r2SCAN meta-GGA run on AgIn(SO4)2 (space group C2/m, no. 12) finished: electric field gradient Vzz at Ag = -5.69 ×10²¹ V/m², electric field gradient asymmetry η at the silver nucleus = 0.59, electric field gradient Vzz at In = 1.26 ×10²¹ V/m², electric field gradient asymmetry η at the indium nucleus = 0.93, modulus of the indium nuclear quadrupole coupling e²Qq/h = 23.6 MHz, maximum indium nuclear quadrupole resonance (NQR) frequency = 3.64 MHz
r2SCAN+rVV10 run on ordered Mg0.5Zn0.5Te (space group I-42d, no. 122) finished: energy above the convex hull = 16 meV per atom, cohesive energy (E_coh) = 2.89 eV per atom, calculated density = 4.66 g cm⁻³, spin-orbit-corrected formation energy per atom = -0.757 eV per atom
r2SCAN+rVV10 shifted to the HSE06 gap run on RaTl2Po2 (space group R-3m) finished: calculated absorption onset energy minus bandgap = 0.33 eV, energy at which direct absorption first reaches 10 per micrometre = 2.29 eV, direct contribution to the absorption coefficient at 589 nm = 3.1 per μm, η_max of an ideal 0.5 μm thick solar cell (direct transitions only) = 17.9 %
r2SCAN meta-GGA run on D03 NdMg3 finished: interband ε2 at 3 eV = 12, interband ε2 at 5 eV = 4.7
r2SCAN+rVV10 run on LaGeSe3 (space group P21/c) finished: modulus of the germanium nuclear quadrupole coupling e²Qq/h = 28.2 MHz, maximum germanium nuclear quadrupole resonance (NQR) frequency = 4.61 MHz
r2SCAN+rVV10 run on Rb3AcNp2Te6 (space group C2/m, no. 12) finished: saturation magnetization = 0.19 T
r2SCAN+U run on Sr3CoPtO6 (space group C2/c, no. 15) finished: effective density of states at the valence band edge at 300 K = 1e+20 cm⁻³, splitting between the top valence band and the next same-spin band = 0.09 eV, energy distance to the opposite-spin VBM = 0.21 eV
r2SCAN+rVV10 run on La4BiSbTe2 (space group P2/m, no. 10) finished: density of states at the Fermi level with spin-orbit coupling = 0.46 per eV per atom